Simulation summary

formula & symmetry & theory & average volume per atom [Å³ per atom] \\
\hline
cesium indium bromide (Cs$_{2}$InBr$_{5}$) & P4/mmm, no. 123 & SevenNet-l3i5 (machine-learned potential) & 44.3 \\